| compound | space group | case | theory | remark | result |
|---|---|---|---|---|---|
| nickel oxide | No. 166 | Sb substitutional on Ni, 1 in 14 | PBEsol | - | lattice constant a 2.973 Å; lattice constant c 7.196 Å; mean distance from the doped site to its 6 nearest neighbours 2.258 Å; change in volume per atom 5.039 % |
| BaSrCd$_{4}$P$_{4}$ | No. 12 | neutral Cd vacancy defect (site 1 of 2), 30-atom cell | r2SCAN | doubtful: the moment doesn't fit the electron count, so bands are partly filled on this k-mesh | calculated widest gap near the Fermi level 1.152 eV; calculated gap between filled and empty levels 0.000 eV |
| Na$_{4}$IrO$_{4}$ | No. 87 | (001) surface, 7.1 Å film | PBE | - | surface energy 0.42 J/m² |
| NiSBr | Pmmn | sheet, 2 layers | rev-vdW-DF2 | - | density of states within about 0.2 eV of the Fermi level 0.634 states/eV per atom |
| TiPtSi | No. 62 | (001) surface, 11.1 Å film | PET-OMat-S (machine-learned potential) | - | surface energy 2.08 J/m² |
| copper | - | (0001)-oriented film, about 10 Å thick, with Co for the outermost Cu | LDA | - | density of states within about 0.2 eV of the Fermi level 0.959 states/eV per atom; spin polarisation near the Fermi level -64.21 %; largest spin moment on one atom 1.762 μB |
| cupric oxide | - | (101)-oriented film, about 8 Å thick, with S for the outermost O | AM05 | - | density of states within about 0.2 eV of the Fermi level 0.489 states/eV per atom; spin polarisation near the Fermi level 3.30 %; largest spin moment on one atom 0.235 μB |
| RbKBr$_{2}$ | No. 123 | - | SevenNet-l3i5 (machine-learned potential) | - | volume 35.1 Å³ per atom |
| WMoAl$_{10}$ | No. 149 | Zn substitutional on Al (site 1 of 5), 10% Zn | PBEsol | doubtful | density of states within about 0.4 eV of the Fermi level 0.318 states/eV per atom |
| Mg2Cd3Te5 | R3m | (11-20) surface, 4.6 Å film | PBEsol | - | ionization potential 5.61 eV |
| Zr$_{3}$Pd$_{4}$Si$_{2}$ | No. 189 | - | LDA | - | density of states within about 0.4 eV of the Fermi level 0.583 states/eV per atom |
| MnWCoNi | No. 69 | - | PBEsol | doubtful: it includes the strain energy of another functional's geometry | formation energy 0.01 eV per atom |
| TiGeSi | F222 | - | MACE-MPA-0 (machine-learned potential) | - | formation energy -0.46 eV per atom |
| Si$_{3}$GeO$_{8}$ | No. 143 | - | MACE-MPA-0 (machine-learned potential) | - | volume 16.8 Å³ per atom |
| MgZnAl$_{4}$O$_{8}$ | No. 1 | Sn substitutional on Al (site 4 of 4), 1 in 8 | PET-OMat-S (machine-learned potential) | - | substitution energy 4.63 eV |
| WGeSi | No. 107 | Ga substitutional on Si, 1 in 9 | PET-OMat-S (machine-learned potential) | - | substitution energy 0.42 eV |